Calculated properties

crystal  symmetry  method  ΔHf [eV atom⁻¹]
SnRbBr3  Pnma  r2SCAN+rVV10  -1.31
RuFe3K4O8  P-4  r²SCAN  -1.58